Simulation summary

## InTaOCl₄ (space group No. 5)
r²SCAN+rVV10 results
heat of formation: -1.79 eV atom⁻¹

## Cs₃VSe₄ (space group No. 217)
r²SCAN+rVV10 results
heat of formation: -1.25 eV atom⁻¹